Simulation summary

crystal, space group, functional, theoretical density [g/cm3], average distance from each atom to its closest neighbor [angstrom], a-axis lattice constant [angstrom], average distance from the La site to its 8 nearest neighbors [angstrom]
AlAg₂La, "Fm3̄m, no. 225", DFT-r2SCAN, 7.165, 3.062, 7.073, 3.062